Computed values

Zn3CdP8 in P1, triclinic by GGA-PBEsol => mean clamped-ion dielectric constant 10.26, long-wavelength refractive index n∞ averaged over polarisation directions 3.204
CaCd3O4 in Pm-3m, cubic by vdW-DF3-opt1 => mean atomic volume 13.1 Å³ per atom
Ga2B4As3Sb3 in P3m1, trigonal by GGA-PBEsol => lowest zone-centre optic mode frequency (negative when imaginary) 46.77 cm-1
VRuPtPd in Pmmm, orthorhombic by HSE => E_form -0.30 eV/atom
Pb2CdI6 in P-31m, trigonal, under an applied pressure of 6 GPa by HSE06+D3 => length of lattice vector a 7.271 Å, c-axis lattice parameter 6.512 Å, ρ_calc 7.175 g/cm³, mean distance to the closest neighbouring atom 2.986 Å, d_min(I–first shell) 2.955 Å, maximum first-shell I–neighbour separation r_max 3.098 Å
Mo2SiGe in Pmmm by HSE => computed VBM–CBM gap 0.00 eV
Nb2Ta2CN2 in Imm2, orthorhombic by r²SCAN => mean atomic volume 12.1 Å³ per atom
ZrTaSnTe6 in P3m1, trigonal by rVV10 => average DOS within approximately ±0.2 eV of the Fermi level 0.630 states/eV per atom, G_VRH 13.37 GPa, VRH-averaged elastic modulus E 34.80 GPa, single-crystal elastic constant C11 63.63 GPa, single-crystal elastic constant C12 20.34 GPa, single-crystal elastic constant C13 16.71 GPa
MgCdZnS3 in R3m, rhombohedral by GW (G0W0 from r²SCAN) => computed VBM–CBM gap 3.18 eV
wurtzite ZnSe, +1% axial strain in the [11-20] direction by PBEsol+U => lowest zone-centre optic mode frequency (negative when imaginary) 51.58 cm-1, mean clamped-ion dielectric constant 7.059, long-wavelength refractive index n∞ averaged over polarisation directions 2.657; vs measured: unstrained ZnSe (F-43m): electronic permittivity 5.7; unstrained ZnSe (phase not stated): refractive index 2.66 (single crystal, at 550 nm, cubic)
LiZnN in F-43m, cubic by GGA-PBEsol => polycrystalline Poisson's ratio ν (Hill average) 0.204, aggregate compressional wave velocity VP 7.078 km s⁻¹, polycrystalline shear wave velocity 4.314 km s⁻¹, Debye temperature (elastic) 668.4 K
Al2CO in R-3m by GGA-PBEsol => Debye temperature (elastic) 940.4 K
BaZnSi3 in I4mm by HSE => mean atomic volume 20.5 Å³ per atom
Pb5GeSe6 in C2/m by r²SCAN (remark: doubtful) => me* 0.14 m0
MgZnSb2O7 in C2, monoclinic by MACE-MPA-0 (machine-learned potential) => mean atomic volume 14.5 Å³ per atom
NaTiFeBiO6 in R3 by r²SCAN (remark: doubtful: two programs disagree under PBEsol) => mean Fe–neighbor distance (6 nearest neighbors) 1.937 Å